At the r2SCAN on r2SCAN+rVV10 geometries level, a free-standing (100) slab of tetragonal (P42/nmc) HfO2 with 8 cation layers (indexed with a = 3.6 Å, b = 3.6 Å, c = 5.2 Å, slab cell relaxed in plane, per-area values normalized to the as-cut area, no adsorbates) (remark: not checked against measurements) shows a bulk energy of the parent phase with respect to monoclinic P21/c bulk of 147.5 meV per cation.

According to one-shot HSE06 on r2SCAN+rVV10 orbitals and geometries, an unsupported (010) nanosheet comprising 2 cationic layers of orthorhombic Pca21-Hf0.5Zr0.5O2 (c as the polar axis, Hf and Zr alternating plane by plane, 2 O removed from each face of the 27 Å² slab cell with 2 F added for each one) (remark: not checked against measurements) has a bulk energy of the parent phase with respect to monoclinic P21/c bulk of 66.1 meV per cation.

At the r2SCAN on r2SCAN+rVV10 geometries level, an unsupported (111) nanosheet comprising 8 cationic layers of orthorhombic Pca21-ZrO2 (polar axis: c, in-plane lattice: relaxed, reference area: as cut, adsorbates: none) (remark: not checked against measurements) shows a bulk energy of the parent phase with respect to monoclinic P21/c bulk of 50.0 meV per cation and a vacuum level offset ΔE_vac (positive polar face minus negative polar face) of -2.70 eV.